Computed values

Calculations on Ta on Hf's site next to interstitial H in HfO2 [Pca21] (charge -3, spin 1/2, about C1 symmetry, nucleus: Hf with 7 O at 2.04 to 2.27 Å, 3.47 Å from the atom with the most spin) with r²SCAN on HSE06 geometries (remark: the electron may be partly the host's own) yield a spin density integrated over the atom's Voronoi cell of 0.003 electrons. Calculations on Zn on Ga's site next to a vacancy of As in CuAu-I ordered InGaAs2 [P-4m2] (an ordered alloy, in its lowest form at each charge) with HSE06 hybrid DFT (remark: not checked against measurements) yield a formation energy change ΔE_form at the VBM for defect charge +2 and a +1.5% hydrostatic change in cell volume of -146 meV, an E_form(ε_biax = +2%) − E_form(ε_biax = 0), (001) plane, q = +2, EF = EV of -301 meV and a strain-induced shift in formation energy for the lowest-energy defect orientation, uniaxial stress along tetragonal [100], +1% strain, q = +2, EF = E_VBM of -45 meV. Calculations on the silicon-hafnium pair (Si_{Al}–Hf_{Al}) in theta-Al2O3 [No. 12] (charge -1, spin 1/2, on the Al site with 4 O at a mean 1.77 Å and the Al site with 6 O at a mean 1.93 Å, about Cs symmetry, nucleus: O with 2 Al at 1.76 to 1.78 Å and 1 Hf at 2.04 Å, 2.04 Å from the atom with the most spin, mean of 2 alike) with r²SCAN on HSE06 geometries (remark: in a test radical the isotropic part was over 25% off the all-electron value) yield a ¹⁷O isotropic hyperfine coupling constant of -34.3 MHz and a ¹⁷O dipolar hyperfine coupling T (A∥ = a_iso + 2T) of -7.81 MHz. Calculations on the recoil ejection of Cl from the surface of α-quartz SiO2(0001) with 9.7 geminal silanols per nm², then modified (added HCl: 4.2 per nm²) (kick along the outward normal to the Cl atom, which has no covalent bonds to the surface and lies 1.03 Å below the highest atom, 1.44 nm² cell at 0 K, one trajectory after a recoil of 2.07 eV, the departing fragment being the kicked atoms with any ligands that hung on them, less any that have broken away) with r²SCAN molecular dynamics (remark: may be off, as the trajectory didn't conserve energy well) yield an E_kin,n of the outgoing fragment at 16.3 fs of 1.79 eV, an E_kin,n of the outgoing fragment at 32.8 fs of 1.44 eV, an E_kin,n of the outgoing fragment at 52.3 fs of 1.14 eV, an E_kin,n of the outgoing fragment at 73.3 fs of 0.81 eV, an E_kin,n of the outgoing fragment at 98.8 fs of 0.67 eV and an E_kin,n of the outgoing fragment at 125.8 fs of 0.56 eV. Calculations on Mo-site Mg at the symmetric tilt grain boundary with (112) boundary plane and [1-10] tilt axis in C11b MoSi2 (on the most open Mo site of the GB, 1 solute/0.82 nm²) with r2SCAN meta-GGA (remark: not checked against measurements) yield a segregation energy relative to a substitutional site in bulk MoSi2 (negative = favorable segregation) of -1.19 eV. With ωB97M-V/SMD//B3LYP-D4 with 12 explicit outer waters, we obtain for [Fe(C6H12NO4)(H2O)2]²⁺ dissolved in water (octahedral, sextet, ligand bound by 2 alcohol OH, 1 amine N and 1 carboxyl O, protonated at coordinated alcohol O ×2; ligand, in any protonation state: bicinate) a total IAO charge on the outer water molecules of 0.58 e. Calculations on an additional O atom in a-Ti38B25N37 (averaged over structural models, ZPE neglected) with r2SCAN meta-GGA (remark: not checked against measurements; a cell of the glass isn't fully settled; the settled glass's own saddles weren't calculated, which makes the barrier unsure; for H in metallic glasses such barriers are mostly above the measured ones; a learned potential made the glass) yield a permeation activation energy (per atom, referenced to gas-phase triplet O2) of -1.33 eV. With r²SCAN+rVV10, we obtain for the SrO-terminated (001) surface of tetragonal SrTiO3, bare before adsorbing 14.9 HCl per nm² (1.21 nm² supercell) (remark: a lower structure may exist; a rebuilt layer, which a real surface needn't reach) a ⟨q_Bader⟩ before modification, surface O sites taking up 2 added H of -1.39 e, a mean Bader charge of surface O bonded to 2 added H, after modification of -1.28 e, a mean length of the intact back bonds to Sr, Ti before the modification (surface O bonded to 2 H of the added atoms) of 2.232 Å and a mean length of the intact back bonds to Sr, Ti after the modification (surface O bonded to 2 H of the added atoms) of 2.438 Å. Calculations on a Zn atom (bonded to 3 O; to 4 O without the defect; 2.57 Å from the defect) at an O vacancy (charge 0; the missing O was bonded to 1 Ga and 3 Zn; nearest metals Zn at 1.4 Å, Ga at 1.6 Å, Zn at 2.4 Å, Zn at 2.6 Å and Zn at 3.3 Å) in amorphous InGaZnO_x (In/Ga/Zn molar ratio 1/3/6) with r2SCAN meta-GGA (remark: such values missed their lab check; a learned potential made the glass; includes a lasting rearrangement of the glass) yield a ⁶⁷Zn quadrupole coupling C_Q (eQV_zz/h) of 36.9 MHz and an asymmetry ηQ of the quadrupole coupling tensor of 0.78. Calculations on the oxygen-niobium pair (O_{i}–Nb_{Zr}) in monoclinic ZrO2 (charge -2, spin 1/2, about C1 symmetry, nucleus: Nb with 8 O at 2.04 to 2.39 Å, part of the defect and with the most spin) with HSE06 hybrid DFT (remark: not checked against measurements) yield a nuclear quadrupole coupling constant for niobium-93 of 80.7 MHz and an asymmetry of the EFG tensor of 0.61. Calculations on a single Si adatom on monolayer 1T-PtS2 with transition-state theory on r²SCAN+rVV10 (remark: this method missed its lab check on barriers; the program warned about an electronic state) yield a site-to-site jump frequency per path along the easiest direction at 25 °C of 5.3e+08 s⁻¹, a site-to-site jump frequency per path along the easiest direction at 100 °C of 3.2e+09 s⁻¹, a site-to-site jump frequency per path along the easiest direction at 250 °C of 2.6e+10 s⁻¹ and a site-to-site jump frequency per path along the easiest direction at 400 °C of 8e+10 s⁻¹. With r²SCAN on HSE06 geometries, we obtain for a substitutional calcium impurity at the gallium site in wurtzite GaN [No. 186] (charge +1, spin 1, about Cs symmetry, nucleus: N with 3 Ga at 1.96 to 1.98 Å and 1 Ca at 2.26 Å, with the most spin, mean of 2 alike) a CQ(¹⁴N) of 2.03 MHz and a spin density integrated over the atom's Voronoi cell of 0.554 electrons.